Simulation summary

PBEsol on HSE06 geometries gives Cl_C in 4H-silicon carbide (4H polytype, charge +2, spin 1/2, on the hexagonal site of C, about Cs symmetry, nucleus: C with 4 Si at 1.83 to 1.91 Å, 1.83 Å from the atom with the most spin) an A_iso(¹³C) of 24.1 MHz, a ¹³C anisotropic hyperfine parameter b (A∥ = a + 2b) of 1.36 MHz and a net unpaired spin inside the atomic Voronoi polyhedron of 0.027 electrons.

hybrid DFT (HSE06) predicts that a nearest-neighbor B_C–Vac_C pair in cubic diamond (carbon) (charge -1, spin 1, about C3v symmetry, nucleus: C with 4 C at 1.54 to 1.56 Å, 2.46 Å from the atom with the most spin, mean of 3 alike) has an A_iso(¹³C) of 13.3 MHz, a ¹³C anisotropic hyperfine parameter b (A∥ = a + 2b) of 1.89 MHz, a net unpaired spin inside the atomic Voronoi polyhedron of 0.028 electrons, a local s-channel spin population (PAW-sphere projection) of 0.004 electrons and a Np↑ − Np↓ in the atom's PAW sphere of 0.018 electrons.